crystal; space group; theory; result
Rh4Pd2Sn2B; I4/mmm; r2SCAN; "interband imaginary permittivity ε″ at 3 eV 14; interband imaginary permittivity ε″ at 5 eV 8.7"
BaRu4P12; Im-3; r2SCAN; "interband imaginary permittivity ε″ at 0.5 eV 26; interband imaginary permittivity ε″ at 0.75 eV 23; interband imaginary permittivity ε″ at 1 eV 14; interband imaginary permittivity ε″ at 1.25 eV 8.5; interband imaginary permittivity ε″ at 1.5 eV 6.9; interband imaginary permittivity ε″ at 2 eV 3.6"
MnPd4In3; P4/mmm; r2SCAN; "interband imaginary permittivity ε″ at 0.5 eV 32; interband imaginary permittivity ε″ at 0.75 eV 9.7; interband imaginary permittivity ε″ at 1 eV 5.2; interband imaginary permittivity ε″ at 1.25 eV 4.0; interband imaginary permittivity ε″ at 1.5 eV 4.9; interband imaginary permittivity ε″ at 2 eV 6.8"
Mn2CoNi; P4/mmm; r2SCAN; "interband imaginary permittivity ε″ at 0.5 eV 27; interband imaginary permittivity ε″ at 0.75 eV 34; interband imaginary permittivity ε″ at 1 eV 31; interband imaginary permittivity ε″ at 1.25 eV 25; interband imaginary permittivity ε″ at 1.5 eV 24; interband imaginary permittivity ε″ at 2 eV 17"
LaHfSn3; P6_3/mmc; r2SCAN; "interband imaginary permittivity ε″ at 3 eV 16; interband imaginary permittivity ε″ at 5 eV 8.4"
Y4IrAg3; P4/mmm; r2SCAN; "interband imaginary permittivity ε″ at 3 eV 6.9; interband imaginary permittivity ε″ at 5 eV 8.3"
BaAg6P2; P4/mmm; r2SCAN; "interband imaginary permittivity ε″ at 0.5 eV 12; interband imaginary permittivity ε″ at 0.75 eV 14; interband imaginary permittivity ε″ at 1 eV 22; interband imaginary permittivity ε″ at 1.25 eV 30; interband imaginary permittivity ε″ at 1.5 eV 16; interband imaginary permittivity ε″ at 2 eV 9.0"
W3B; Cmcm; r2SCAN; "interband imaginary permittivity ε″ at 0.5 eV 74; interband imaginary permittivity ε″ at 0.75 eV 59; interband imaginary permittivity ε″ at 1 eV 44; interband imaginary permittivity ε″ at 1.25 eV 35; interband imaginary permittivity ε″ at 1.5 eV 29; interband imaginary permittivity ε″ at 2 eV 27"
La2NiIr3; R-3m; r2SCAN; "interband imaginary permittivity ε″ at 3 eV 16; interband imaginary permittivity ε″ at 5 eV 10"
chi-phase Mo5Re24; -; r2SCAN; "interband imaginary permittivity ε″ at 3 eV 24; interband imaginary permittivity ε″ at 5 eV 18"
La2Ni3CuSn4; P-4m2; r2SCAN; "interband imaginary permittivity ε″ at 3 eV 10; interband imaginary permittivity ε″ at 5 eV 7.8"
Y2ZrIn3; P4/mmm; r2SCAN; "interband imaginary permittivity ε″ at 3 eV 15; interband imaginary permittivity ε″ at 5 eV 8.9"
Ru2TiAl; P4/mmm; r2SCAN; "interband imaginary permittivity ε″ at 3 eV 25; interband imaginary permittivity ε″ at 5 eV 11"
Ta3Nb2Pt; P4/mmm; r2SCAN; "interband imaginary permittivity ε″ at 3 eV 14; interband imaginary permittivity ε″ at 5 eV 16"
Ca3MgAl8; R3m; r2SCAN; "interband imaginary permittivity ε″ at 3 eV 13; interband imaginary permittivity ε″ at 5 eV 4.2"
ScRuAs; P-62m; r2SCAN; "interband imaginary permittivity ε″ at 3 eV 20; interband imaginary permittivity ε″ at 5 eV 7.7"